{"compound": "Pt adatom on Ni(110)", "method": "RPBE", "shortest adatom–Ni bond length at the global-minimum site [Å]": 2.52, "perpendicular height over the clean surface's highest atom, in the most favorable site [Å]": 1.33, "Bader charge in the ground-state adsorption site [e]": -0.52, "abs(ms) of the adatom from Hirshfeld partitioning, lowest-energy adsorption site [Bohr magnetons]": 0.42}
{"compound": "adsorbed OH on Al-terminated Al3Ta(110)", "method": "rev-vdW-DF2", "net adsorbate charge (Bader partitioning of the electron density) [e]": -0.95, "ΔΦ_ads at an area of 1.4 nm² per adsorbate [eV]": -0.07, "upper end of the adsorbate's harmonic vibrational spectrum [cm⁻¹]": 3572}
{"compound": "a-Si3N4 with an areal density of 4.3 per nm² for NH2 and 4.3 per nm² for NH", "system": "reaction [C5H7O2]* + Mo(MeCp)(CO)2(NO) → [C5H7O2]Mo(MeCp)(CO)(NO)* + CO (Mo(MeCp)(CO)2(NO) = dicarbonyl(methylcyclopentadienyl)(nitrosyl)molybdenum) at a full inhibitor layer of acetylacetone (enol) (bound by Hacac + NH2* → C5H7O2* + NH3; 3.4 per nm²), less one molecule per cell,, 1.16 nm² slab cell, gas phase at 10 Pa", "method": "transition-state theory on rev-vdW-DF2//r²SCAN+rVV10", "remark": "not checked against measurements; an unconfirmed saddle; its edge-sharing tetrahedra may be unusually reactive; one patch of a glass that a learned potential made; the slab has a lower form; with estimated vibrations", "log10 of the net rate per site in s⁻¹ at 150 °C, ignoring competing reactions": -12.8, "log10 of the net rate per site in s⁻¹ at 250 °C, ignoring competing reactions": -10.6, "log10 of the net rate per site in s⁻¹ at 350 °C, ignoring competing reactions": -9.0}
{"compound": "gaseous SiHBr⁻", "system": "doublet, anion of: bromosilylene", "method": "ωB97X-D3(BJ)", "zero-point vibrational energy (ZPVE) [eV]": 0.183}
{"compound": "amorphous SiO2 (4.1 OH/nm²) after the reaction Mo(CO)6 → Mo(CO)5* + CO", "system": "reaction Mo(CO)5* + H2 → Mo(CO)4(H2)* + CO, 1.45 nm² supercell", "method": "r²SCAN+rVV10", "remark": "not checked against measurements; a higher saddle may lie on the way; an unconfirmed saddle; one patch of a glass that a learned potential made; the slab has a lower form", "activation barrier relative to the adsorbed state [eV]": 1.15, "transition-state energy relative to the separated reactants [eV]": 1.08}
{"compound": "Pd2Al3", "space_group": "P-3m1, #164", "system": "Vac_Pd", "method": "PBEsol + dilute-defect thermodynamics with r²SCAN vibrations", "remark": "the same calculation in r2SCAN missed its lab check on diffusion in compounds", "log10 of the equilibrium defect site fraction (per lattice site) at 400 °C, on-stoichiometry": -7.2, "log10 of the equilibrium defect concentration per lattice site at 400 °C with 0.2 at.% excess Al": -6.7, "log10 of the equilibrium defect concentration per lattice site at 400 °C with 0.2 at.% excess Pd": -7.8}
{"compound": "aqueous cleavage of the As-O bond of As(OH)2-OAs(OH)2 (a cluster model of the native oxide of a III-V compound of As) by H2O2 (keeping its O-O bond)", "system": "microsolvated by 3 extra waters, 1 mol/L etchant, associative route, not the most favorable path found", "method": "ωB97M-V/C-PCM//B3LYP-D4", "remark": "this method missed its lab check", "maximum Gibbs energy rise from the reactants or any minimum to a later transition state at 25 °C [kJ/mol]": 105.9}
{"compound": "amorphous In-Ga-Zn oxide (In:Ga:Zn = 4:2:3)", "system": "In atom (bonded to 6 O; 2.77 Å from the defect) at interstitial H (charge +1; as a hydroxyl; nearest metals Zn at 2.3 Å, Zn at 2.6 Å, Zn at 2.7 Å, In at 2.8 Å and In at 2.8 Å)", "method": "LAK on r²SCAN geometries", "remark": "such values missed their lab check, which had only other elements; a learned potential made the glass", "indium-115 quadrupolar coupling C_Q [MHz]": -159}